Relaxed structures from a DFT study of the aqueous cleavage of the Si-O bond of Si(OH)2-O in the ring Si(OH)2O(SiH2O) (a cluster model of strained SiO2) by H3PO4 with H3O⁺; 3 further explicit waters, its parts already together

They can include metastable forms and fragments. Learned potentials proposed many of the starting structures.

The reactants' complex (16 H, 12 O, 1 P and 2 Si atoms, charge +1, singlet), relaxed in B3LYP-D4 in a continuum of water:
31
pbc="F F F"
O -0.372 -1.78 2.61
Si 0.661 -0.529 2.793
O 1.892 -0.75 1.791
O -0.112 0.966 2.7
Si 0.358 1.357 4.281
O 1.112 -0.159 4.35
O -0.589 -2.512 -2.223
P -0.461 -1.765 -0.86
O -1.639 -0.743 -0.801
O 0.869 -1.102 -0.633
O -0.733 -2.928 0.157
O 0.182 2.65 -1.705
O 0.004 -0.84 -4.205
O -1.31 1.564 0.32
O 1.434 0.614 -2.487
H -1.213 -1.791 3.097
H 1.651 -0.94 0.843
H -0.778 1.481 5.206
H 1.308 2.478 4.342
H -0.402 -1.938 -3.027
H -1.486 0.151 -0.331
H 1.32 -0.035 -1.713
H 0.77 3.349 -1.376
H -0.634 -2.648 1.105
H -0.34 2.343 -0.921
H -0.774 -0.417 -4.608
H 0.502 -1.225 -4.946
H -2.166 2 0.455
H -0.907 1.472 1.217
H 0.932 1.489 -2.196
H 0.92 0.186 -3.235

The products' complex (16 H, 12 O, 1 P and 2 Si atoms, charge +1, singlet), relaxed in B3LYP-D4 in a continuum of water:
31
pbc="F F F"
O 1.921 -0.678 -2.443
Si 0.816 -0.904 -1.271
O -0.613 -1.49 -1.819
O 1.405 -1.797 -0.072
Si 1.205 -2.324 1.486
O -0.331 -2.822 1.75
O 0.185 2.665 0.613
P -0.227 2.002 -0.741
O 0.455 2.839 -1.85
O -1.702 1.898 -0.937
O 0.459 0.587 -0.712
O -2.193 -0.818 1.843
O -0.561 1.228 2.681
O 2.677 2.021 -2.753
O -2.753 -0.388 -0.612
H 2.447 -1.412 -2.797
H -0.674 -2.381 -2.2
H 2.082 -3.493 1.663
H 1.56 -1.194 2.373
H -0.112 2.161 1.437
H 1.394 2.545 -2.184
H -2.424 0.581 -0.757
H -1.675 -0.045 2.186
H -1.046 -2.14 1.818
H -2.938 -0.941 2.452
H 0.226 0.79 3.048
H -0.922 1.757 3.413
H 3.435 2.236 -2.186
H 2.587 1.043 -2.71
H -2.594 -0.581 0.389
H -2.087 -0.941 -1.109

An intermediate (16 H, 12 O, 1 P and 2 Si atoms, charge +1, singlet), relaxed in B3LYP-D4 in a continuum of water:
31
pbc="F F F"
O -0.863 -2.25 0.293
Si -1.342 -0.741 0.856
O -2.824 -0.15 0.358
O -1.969 -1.375 2.419
Si -0.891 -0.537 3.332
O -0.265 0.113 1.907
O -2.377 0.773 -2.08
P -0.852 0.358 -1.995
O -0.561 0.044 -0.515
O -0.009 1.62 -2.388
O -0.519 -0.759 -2.933
O 1.834 1.135 0.948
O 0.886 -2.408 -1.576
O 2.74 -0.675 -0.777
O 0.767 3.153 -0.37
H -1.075 -2.997 0.873
H -3.581 -0.37 0.921
H 0.101 -1.357 4.056
H -1.475 0.497 4.21
H -2.846 0.513 -1.239
H 1.502 1.938 0.434
H 0.203 2.264 -1.65
H 3.546 -1.085 -0.419
H 0.994 0.715 1.387
H 2.189 0.465 0.283
H 0.37 -1.818 -2.245
H 0.237 -2.466 -0.785
H 3.031 -0.211 -1.582
H 1.649 -1.829 -1.261
H 1.344 3.893 -0.622
H 0.052 3.547 0.159

An intermediate (16 H, 12 O, 1 P and 2 Si atoms, charge +1, singlet), relaxed in B3LYP-D4 in a continuum of water:
31
pbc="F F F"
O 1.578 -2.082 1.644
Si 1.768 -0.809 0.571
O 2.031 -1.137 -1.04
O 3.495 -0.534 0.979
Si 3.238 1.019 1.459
O 1.606 0.82 1.097
O -1.907 -0.003 1.632
P -1.276 -1.252 0.961
O -0.972 -2.332 2.04
O -0.002 -0.882 0.222
O -2.327 -1.898 0.027
O -3.47 -0.149 -1.525
O 0.39 0.128 -2.815
O -1.388 1.51 -1.695
O -0.679 2.068 0.757
H 2.362 -2.309 2.166
H 2.965 -1.11 -1.298
H 3.88 2.051 0.619
H 3.471 1.28 2.894
H -1.489 0.893 1.366
H 0.026 -2.443 2.124
H -2.198 0.923 -1.622
H -3.733 -0.49 -2.397
H -4.274 0.244 -1.144
H -2.824 -1.259 -0.587
H 0.959 0.662 -3.392
H 1.002 -0.338 -2.19
H -1.106 1.779 -0.76
H -0.622 0.944 -2.135
H -0.759 2.957 1.136
H 0.256 1.746 0.909
